[r2SCAN+SOC] Sc2RuZn4 [P4/nmm] (remark: doubtful: it includes the strain energy of another functional's geometry): formation energy = -0.45 eV per atom